Computed values

1. otherwise clean silicon (001)-(2×1) surface, reaction C2H5* → H* + C2H4(g) (β-hydride elimination; the group's β H atom goes to a surface Si atom that is two bonds from its site) at the two atoms of one dimer (Si-C2H5 and Si-H), surface cell area 2.36 nm²: RPBE//r2SCAN+rVV10 (remark: not checked against measurements; a state with two lone dangling bonds may have a lower, spin-polarized form) E_rxn to fully separated products 1.48 eV, reaction energy with products still adsorbed 1.34 eV, desorption energy of the gaseous product 0.14 eV